Simulation summary

Compound, Space group, Case, Theory, Remark, Result, experiment
RhSbZn, "F-43m, no. 216", "(110) surface, t_film = 17.1 Å", HSE06, -, WF 4.62 eV, -
As2BiSr5, "I4/mcm, no. 140", "neutral As vacancy, 32 atoms per supercell, pure elements as reference", optB88-vdW, doubtful: it includes the strain energy of another functional's geometry, formation enthalpy 3.59 eV, -
Pt3V2Zn, "P4/mmm, no. 123", "(110) surface, t_film = 7.7 Å", r²SCAN, -, WF 4.83 eV, -
NbRbS3, "Cmc2_1, no. 36", "(010) surface, t_film = 6.1 Å", optB88-vdW, -, theoretical smallest valence-to-conduction band gap at the same k-point 0.195 eV, -
chalcopyrite AlCuSe2, -, "B on the Cu site, 1 of 8 replaced", r2SCAN+rVV10, "doubtful: the moment doesn't fit the electron count, so bands are partly filled on this k-mesh", net μ_spin per cell 0.667 μB; highest spin moment of any atom 0.182 μB, -
ZrAgAl, P-6m2, "(11-20) surface, 11.2 Å film", MS-B86bl, -, "near-Fermi-level density of states (DOS, window half-width ≈ 0.2 eV) 0.834 states/eV per atom", -
CaFe2LaO6, "Pmn2_1, no. 31", "Sc on the La site, 1 of 4 replaced", HSE06, doubtful: the cell isn't fully relaxed, substitution energy 1.02 eV, -
Ga6InP7, "R3, no. 146", -, GFN1-xTB (tight binding), -, compression modulus 71 GPa, -
ordered W0.625Mo0.375, "R32, no. 155", "(10-10) surface, t_film = 10.2 Å", r²SCAN, -, mean nearest-neighbor separation 2.573 angstrom; z_max − z_min of the slab's atomic positions 8.841 angstrom; minimum atomic pair distance r_min 2.485 angstrom, -
ordered GaSb0.75As0.25, "Amm2, no. 38", -, r²SCAN, -, density 5.176 g/cm³; mean nearest-neighbor separation 2.568 angstrom; lattice parameter a 4.266 angstrom; b-axis length 10.52 angstrom; c-axis length 10.29 angstrom; mean bond length at the As site for 4-fold coordination 2.522 angstrom, -
O2SbSm2, "I4/mmm, no. 139", -, MACE-MPA-0 (machine-learned potential), -, formation enthalpy -2.76 eV atom⁻¹, -
As4BeMgPbSn, "I-4, no. 82", -, PET-MAD-S 1.6 (machine-learned potential), -, formation enthalpy -0.23 eV atom⁻¹, -
kusachiite (Bi2CuO4), -, -, HSE06, not the ground state, highest spin moment of any atom 0.712 μB, "ordered moment = 0.63 μB (for Cu, very low temperature)"
IrRu3, "P6_3/mmc, no. 194", "(10-10) surface, t_film = 9.3 Å", r2SCAN+rVV10, -, γ_surf 3.65 J m-2, -
BaGa2Se2Te2, Cccm, -, r²SCAN, -, lattice parameter a 6.581 angstrom; b-axis length 11.92 angstrom; c-axis length 11.80 angstrom, -
P4SiSnZn2, "I-4, no. 82", "Ge on the Si site, 1 of 5 replaced", HSE06, doubtful: it includes the strain energy of another functional's geometry, substitution energy 0.44 eV, -
Li2MnO6Te, "C2, no. 5", "(100) surface, t_film = 7.1 Å", HSE06, -, mean nearest-neighbor separation 1.850 angstrom; z_max − z_min of the slab's atomic positions 6.958 angstrom; minimum atomic pair distance r_min 1.634 angstrom, -
S6Sn2Te, "P-31m, no. 162", -, revTPSS, -, theoretical smallest valence-to-conduction band gap at the same k-point 1.558 eV, -
CoAsTe, P213, "(001) surface, 11.8 Å film", r2SCAN+rVV10, -, E_vac − E_VBM 4.94 eV, -
MoRuV, "P4/nmm, no. 129", "(101) surface, t_film = 11.5 Å", SOGGA, -, "near-Fermi-level density of states (DOS, window half-width ≈ 0.2 eV) 0.887 states/eV per atom", -
Cu3Au-type Ni3Pt, -, "Re on the Pt site, 1 of 8 replaced", r²SCAN, -, "near-Fermi-level density of states (DOS, window half-width ≈ 0.4 eV) 1.183 states/eV per atom; spin polarization near the Fermi level -53.79 %; highest spin moment of any atom 0.857 μB", -
BeCs2O2, "C2/m, no. 12", "(010) surface, t_film = 5.9 Å", HSE06, -, EA 0.81 eV, -
CN2Zn, "I-42d, no. 122", "(110) surface, t_film = 9.3 Å", r²SCAN, -, theoretical smallest valence-to-conduction band gap at the same k-point 4.020 eV, -
F6SrTi, "R-3m, no. 166", -, HSE06, -, formation enthalpy -3.80 eV atom⁻¹, -
SrNiGe3, I4mm, "Co substituting for Ni, 1 in 5", HISS, -, "near-Fermi-level density of states (DOS, window half-width ≈ 0.4 eV) 0.253 states/eV per atom", -
Ta6W5Al, C2/m, -, MS0, -, "near-Fermi-level density of states (DOS, window half-width ≈ 0.4 eV) 0.643 states/eV per atom", -
Ga4AlN2As3, R3m, "neutral N vacancy (next to 4 Ga), 30-atom cell, from the pure elements", vdW-DF, doubtful: it includes the strain energy of another functional's geometry, formation enthalpy 0.73 eV, -
MgSc2SnO6, P-3m1, "(10-10) surface, 11.6 Å film", LDA, -, theoretical smallest valence-to-conduction band gap at the same k-point 1.437 eV, -
Pd7Te, "Fm-3m, no. 225", "neutral Te vacancy, in the tellurium-rich limit, using a cell of 32 atoms", optB86b-vdW, doubtful: it includes the strain energy of another functional's geometry, formation enthalpy 2.11 eV, -
Cd5S7SeZn3, "P3m1, no. 156", "Cl on the S site (site 5 of 7), 1 of 21 replaced", LDA, doubtful: it includes the strain energy of another functional's geometry, substitution energy 0.91 eV, -
Ca2PdAu3In2, P3m1, "neutral Ca vacancy (14-fold site), 32-atom cell, from the pure elements", HSE06, doubtful: it includes the strain energy of another functional's geometry, formation enthalpy 2.96 eV, -
MnCu3Al4, P4/mmm, "(110) surface, 10.3 Å film", HISS, -, net spin moment 0.44 Bohr magnetons per atom, -